Q: What does optB88-vdW//rev-vdW-DF2 give for CH3OH* dissociation into CH2OH* + H* on the Ir(111) surface at an acac coverage of 3.1 nm⁻² (1.61 nm² cell, acac: acetylacetonate) (remark: the same calculation in rev-vdW-DF2 missed its lab check on clean surfaces' barriers; the layer has a lower arrangement that the search missed; the search may have missed a lower arrangement of the layer)?
A: The energy barrier for the surface reaction from the adsorbed initial state is 1.38 eV and the transition-state energy relative to the gas-phase reactant is 0.87 eV.